MACE-MPA-0+D3(BJ) (machine-learned potential) run on WMoS₃Se (P3m1, trigonal), under biaxial strain of +2% in the (0001) plane finished: E_strain = 12.75 meV atom⁻¹, mean in-plane stress (negative in compression) = 5.313 GPa
PBEsol run on Cd₄SeSTe₂ (Pm, monoclinic), under biaxial strain of -2.4% in the (001) plane finished: E_strain = 7.630 meV atom⁻¹, mean in-plane stress (negative in compression) = -1.550 GPa
MACE-MPA-0 (machine-learned potential) run on TaNb₃C₄ (Cmmm, orthorhombic), under biaxial strain of +1% in the (001) plane finished: E_strain = 4.392 meV atom⁻¹, mean in-plane stress (negative in compression) = 6.088 GPa
PET-OMat-S (machine-learned potential) run on Ga3AlO6 (Cm), +0.8% biaxial strain in the (001) plane finished: E_strain = 1.516 meV atom⁻¹, mean in-plane stress (negative in compression) = 2.764 GPa
PBEsol run on Ba2ZrTiO6 (P4/mmm), -0.5% uniaxial strain along [001] finished: E_strain = 0.345 meV atom⁻¹, stress along the uniaxial loading direction (positive for tension) = -1.423 GPa
PBE run on BiIn₂SbTe₆, sheet, uniaxial strain εxx = -2%, x ∥ shortest lattice vector finished: E_strain = 2.119 meV atom⁻¹, uniaxial stress (tension positive) = -1.072 N/m
rigid-ion Morse (force field) run on Mg₃ZnO₄ (Pm3̄m, cubic), +2.4% shear, axes [001] and [110] finished: E_strain = 1.851 meV atom⁻¹, tangential stress = 2.626 GPa
PET-OMat-S (machine-learned potential) run on ZrGe3O8 (C222), -1% biaxial strain in the (100) plane finished: E_strain = 1.698 meV atom⁻¹, mean in-plane stress (negative in compression) = -2.308 GPa
PET-OMat-S (machine-learned potential) run on beta-FeB (Pnma), +1% biaxial strain in the (001) plane finished: E_strain = 2.176 meV atom⁻¹, mean in-plane stress (negative in compression) = 4.331 GPa
r2SCAN run on WO₃ (tungsten trioxide) (Cmcm, orthorhombic), uniaxial strain ε = -1% along [100] finished: E_strain = 0.800 meV atom⁻¹, stress along the uniaxial loading direction (positive for tension) = -1.659 GPa
LDA run on Ga₃AlSb₄ (Amm2, orthorhombic), uniaxial strain ε = -1% along [010] finished: E_strain = 0.793 meV atom⁻¹, stress along the uniaxial loading direction (positive for tension) = -0.870 GPa
PBE run on HfZrSi₂O₈ (C222, orthorhombic), uniaxial strain ε = -1% along [100] finished: E_strain = 0.656 meV atom⁻¹, stress along the uniaxial loading direction (positive for tension) = -1.790 GPa
PBE run on P₂TeO₈ (Pnnm, orthorhombic), under biaxial strain of +3% in the (001) plane finished: E_strain = 5.641 meV atom⁻¹, mean in-plane stress (negative in compression) = 2.722 GPa
LDA run on InGa4AlSb6 (Cm), +1.5% biaxial strain in the (001) plane finished: E_strain = 3.719 meV atom⁻¹, mean in-plane stress (negative in compression) = 1.380 GPa
PBE+D4 run on KLiSe (P4/nmm, tetragonal), uniaxial strain ε = +0.8% along [100] finished: E_strain = 0.214 meV atom⁻¹, stress along the uniaxial loading direction (positive for tension) = 0.354 GPa
PBEsol run on ZrSnO₄ (Cmmm, orthorhombic), under biaxial strain of -3% in the (010) plane finished: E_strain = 43.16 meV atom⁻¹
PBEsol run on Li₂HgGeO₄ (C222₁, orthorhombic), uniaxial strain ∥ [010]: +3%, transverse dimensions constant finished: E_strain = 3.874 meV atom⁻¹, stress along the uniaxial loading direction (positive for tension) = 3.334 GPa
PET-OMat-S+D3(BJ) (machine-learned potential) run on Sn₅S₃Se₇ (Cm, monoclinic), under biaxial strain of +1.6% in the (010) plane finished: E_strain = 2.842 meV atom⁻¹, mean in-plane stress (negative in compression) = 1.126 GPa
Stillinger-Weber (force field) run on ZnTe (zinc telluride), uniaxial strain ε = -4.5% along [110] finished: E_strain = 11.21 meV atom⁻¹, stress along the uniaxial loading direction (positive for tension) = -3.177 GPa
rigid-ion Morse (force field) run on Ba₃ZrTi₂O₉ (Amm2, orthorhombic), uniaxial strain ε = -1% along [100] (remark: doubtful) finished: E_strain = 0.951 meV atom⁻¹, stress along the uniaxial loading direction (positive for tension) = -2.294 GPa
PET-OMat-S (machine-learned potential) run on MoSeTe, sheet, ε_biax = +3% in plane finished: E_strain = 17.14 meV atom⁻¹, average in-plane stress (tensile positive) = 2.557 N/m
Tersoff (force field) run on SiGe (P2₁/m, monoclinic), under biaxial strain of +2.4% in the (001) plane finished: E_strain = 13.80 meV atom⁻¹, mean in-plane stress (negative in compression) = 4.176 GPa
PET-MAD-S 1.6+D3(BJ) (machine-learned potential) run on WMoS2Se2 (P3m1), +1.5% biaxial strain in the (0001) plane finished: E_strain = 6.437 meV atom⁻¹, mean in-plane stress (negative in compression) = 3.507 GPa
PET-OMat-S+D3(BJ) (machine-learned potential) run on Ga₂Al₂BP₅ (R3m, rhombohedral), uniaxial strain ε = -1.5% along [112̄0] finished: E_strain = 1.836 meV atom⁻¹, stress along the uniaxial loading direction (positive for tension) = -2.117 GPa